First-principles data

Task: estimate the RPBE result for AlCo [No. 221] (tensile axis ∥ [100], all other σ_ij = 0) (remark: the same calculation in r2SCAN missed its lab check; in r2SCAN an instability sets in before the peak).
Answer: ideal tensile strength (ITS, first local maximum in true stress) 39.8 GPa